## orthorhombic IrPtSi2 (space group No. 26)
AM05 results
formation enthalpy: -0.81 eV/atom

## Pd7Au (space group Fm-3m)
PET-MAD-S 1.6 (machine-learned potential) results
G_Hill: 37.35 GPa
modulus of elasticity (Hill average): 104.0 GPa
stiffness matrix element C11: 186.2 GPa
stiffness matrix element C12: 148.0 GPa
stiffness matrix element C44: 58.36 GPa
Voigt-Reuss-Hill Poisson ratio ν_VRH: 0.392

## double perovskite strontium aluminum tantalate
DFT (PBEsol) results
remark: without LO-TO splitting
top zone-centre optical mode: 858 cm⁻¹

## Ca2MgAl3 (space group R-3m)
DFT (r2SCAN) results
formation enthalpy: -0.28 eV/atom

## hexagonal CrPt5 (space group No. 189)
DFT (PBEsol) results
remark: not the ground state
stiffness matrix element C13: 192.0 GPa
stiffness matrix element C33: 362.9 GPa
stiffness matrix element C44: 43.79 GPa
maximum atom-resolved spin moment: 2.448 Bohr magnetons
Voigt-Reuss-Hill Poisson ratio ν_VRH: 0.375
longitudinal wave velocity of the polycrystalline aggregate: 4.275 km s⁻¹

## Ag2CdHfS2Te2 (space group Fmm2)
DFT (r2SCAN) results
remark: without LO-TO splitting
top zone-centre optical mode: 341 cm⁻¹

## tetragonal manganese distannide (space group No. 123)
DFT (PBEsol) results
remark: not the ground state
magnetic moment per atom: 0.99 μB/atom

## tetragonal MoCr7 (space group No. 139)
MACE-MPA-0 (machine-learned potential) results
volume: 12.4 Å³ per atom

## orthorhombic TaRuPtCu (space group No. 47)
AM05 results
volume: 14.1 Å³ per atom

## tetragonal Y2ScInN4 (space group No. 123), (001) plane strained biaxially by -0.5%
DFT (PBEsol) results
lowest q = 0 optical phonon frequency ν_opt (minus sign if imaginary): -184.5 cm⁻¹

## monoclinic TaNb3As2P2 (space group No. 8), (001) plane strained biaxially by -3.6%
MACE-MPA-0 (machine-learned potential) results
lowest q = 0 optical phonon frequency ν_opt (minus sign if imaginary): 112.1 cm⁻¹

## tetragonal silica (space group No. 122), ε_[110] = +3%, uniaxial
HISS results
calculated electronic band gap: 8.36 eV
expt.: unstrained SiO2 (quartz, P3121): band gap 9.0 eV (approximate)

## hexagonal rhodium monoarsenide (space group No. 194), fixed RhSb cell
HISS results
remark: without LO-TO splitting
top zone-centre optical mode: 189 cm⁻¹

## tetragonal MgAg2GeS4 (space group No. 111)
DFT (r2SCAN) results
volume: 22.3 Å³ per atom

## β-strontium cyanamide
DFT (r2SCAN) results
compression modulus: 63 GPa

## rhombohedral InAsO2 (space group No. 166)
r²SCAN-L results
calculated electronic band gap: 0.00 eV